First-principles data

formula; space group; system; functional; remark; result
La3S4Se3Ta(10-10) surface; P63, no. 173; -; r²SCAN; -; IP 5.51 eV
Zn3TeO4F4; P2/c; -; r2SCAN+rVV10; -; "modulus of rigidity 53 GPa; modulus of elasticity 140 GPa"
Ga2HgS2Se2; C2, no. 5; -; r²SCAN; -; formation energy from the elements -0.64 eV/atom
Ni4O6Si; Pmma, no. 51; -; r2SCAN+U; -; "modulus of rigidity 97 GPa; modulus of elasticity 248 GPa"
Al3SiW2; C2221, no. 20; -; r²SCAN; -; formation energy from the elements -0.17 eV/atom
ordered In1.5Ga0.5O3; Pmmn, no. 59; -; r²SCAN; -; theoretical energy band gap 1.75 eV
Al2LaO12Sr3Ta2(110) surface; P-4m2, no. 115; -; r²SCAN; -; surface energy γ 1.32 J m-2
Ca4IrGa12; Im-3m; (310) surface; r²SCAN; -; surface energy γ 0.81 J m-2
Cs3KRa4Bi4Te4O24; P-42m; -; GGA-PBEsol; -; formation energy from the elements -1.67 eV/atom
Sr3MgCdSb2Te2; R3m; (0001) surface; r2SCAN+rVV10; -; surface energy γ 0.61 J m-2
GaN3O2P2; Pbam, no. 55; -; r²SCAN; -; magnetic moment per atom 0.00 μB per atom
Li4Ta3NbO12; R3; -; r²SCAN; -; formation energy from the elements -2.91 eV/atom
I3OTa(201) surface; C2/m, no. 12; -; r2SCAN+rVV10; -; surface energy γ 0.18 J m-2
F6TiTl2; R-3m, no. 166; -; r²SCAN; -; "average surface energy of the equilibrium crystal shape 0.11 J m-2; relative area of the most exposed facet family in the Wulff construction 52 %; Wulff shape flatness 1.18; elongation of the equilibrium crystal shape 1; particle sphericity from the Wulff construction 0.86; formation energy of a 5 nm nanoparticle -2.968 eV/atom"
LaMn3O12Ti4; Im-3, no. 204; -; r²SCAN; the magnetic order is undecided; "largest local moment 4.09 μB; volume magnetization μ_0M 0.04 T; magnitude of the spin polarization at the Fermi level 26 %; energy advantage of parallel spin alignment over the best alternative arrangement -5 meV per magnetic atom"
orthorhombic NaO3Ta; Pnma, no. 62; -; r²SCAN; -; "modulus of rigidity 103 GPa; modulus of elasticity 247 GPa"
GeNNa; P63mc, no. 186; -; a fit to the RPA's screening (on r2SCAN's bands); -; screening parameter μ 1.25 Å⁻¹
Ba4Nb12O19; I4/mmm; -; r²SCAN; -; volume per atom 13.7 Å³ per atom
Si6C6H7; Cc; neutral Si vacancy; r²SCAN; -; ΔM_tot per vacancy 0.00 μB
BaClO3V; Pnma, no. 62; -; r²SCAN; -; volume per atom 17.1 Å³ per atom
C4Hf2ScTa; R-3m, no. 166; -; r²SCAN; -; volume per atom 12.2 Å³ per atom
NSr2(0001) surface; R-3m, no. 166; -; r2SCAN+rVV10; -; surface energy γ 0.46 J m-2
NiIrSb3; Pnma; -; GGA-PBEsol; -; "calculated density 10.20 g/cm3; energy relative to competing phases 205 meV/atom; D(E_F) 0.48 per eV per atom"
AlCuLu2(111) surface; P4/mmm, no. 123; -; r²SCAN; -; surface energy γ 1.42 J m-2
Cu2S3Si; Imm2, no. 44; -; r²SCAN; -; formation energy from the elements -0.54 eV/atom
Pb2GaTaO6; R3; -; r²SCAN; -; "calculated density 10.01 g/cm3; cohesive energy of the solid 5.47 eV/atom"
B6TaTi2; R-3m, no. 166; -; r²SCAN; -; formation energy from the elements -1.01 eV/atom
NbMoN3; Cmcm; (011) surface; r²SCAN; -; surface energy γ 1.23 J m-2
SSe5; C2, no. 5; -; r2SCAN+rVV10; -; volume per atom 26.5 Å³ per atom
Tl2ScSbSe4; R-3m; -; HSE06; -; theoretical energy band gap 0.37 eV
MoO5Po; P-1, no. 2; -; r²SCAN; -; "calculated density 6.67 g/cm3; cohesive energy of the solid 4.79 eV/atom"
TcTh; Cmcm, no. 63; -; r²SCAN; -; theoretical energy band gap 0.00 eV